Calculated properties

At the PBEsol + a Boltzmann size-effect model level, monoclinic CoGe (C2/m) (no grain boundaries, completely diffuse surface scattering, orientation average) (remark: not checked against measurements; its bulk resistivity comes from a calculation that missed its lab check) shows a film resistivity ρ at t = 5 nm, T = 295 K of 53.8 μΩ·cm, a film resistivity ρ at t = 10 nm, T = 295 K of 42.9 μΩ·cm, a film resistivity ρ at t = 20 nm, T = 295 K of 37.1 μΩ·cm and a film resistivity ρ at t = 50 nm, T = 295 K of 33.7 μΩ·cm.
At the r2SCAN + a Boltzmann size-effect model level, Nb3B4 (Immm) ((111) top surface, current in that plane and perpendicular to [1-10], single crystal with fully diffuse surfaces) (remark: not checked against measurements; its bulk resistivity comes from a calculation that missed its lab check) shows a film resistivity ρ at t = 5 nm, T = 295 K of 22.5 μΩ·cm, a film resistivity ρ at t = 10 nm, T = 295 K of 17.1 μΩ·cm and a film resistivity ρ at t = 20 nm, T = 295 K of 14.1 μΩ·cm.
At the r2SCAN + a Boltzmann size-effect model level, tetragonal BMo (I4$_{1}$/amd) ((101) surface orientation, in-plane transport direction orthogonal to [010], no grain boundaries, purely diffuse surface scattering) (remark: not checked against measurements; its bulk resistivity comes from a calculation that missed its lab check) shows a film resistivity ρ at t = 5 nm, T = 295 K of 30.5 μΩ·cm, a film resistivity ρ at t = 10 nm, T = 295 K of 23.4 μΩ·cm and a film resistivity ρ at t = 20 nm, T = 295 K of 19.7 μΩ·cm.
According to r2SCAN + a Boltzmann size-effect model, ScPtGa (Pnma) ((101) top surface, current in that plane and perpendicular to [010], single crystal with fully diffuse surfaces) (remark: not checked against measurements; its bulk resistivity comes from a calculation that missed its lab check) has a film resistivity ρ at t = 5 nm, T = 295 K of 57.3 μΩ·cm, a film resistivity ρ at t = 10 nm, T = 295 K of 45.1 μΩ·cm and a film resistivity ρ at t = 20 nm, T = 295 K of 38.9 μΩ·cm.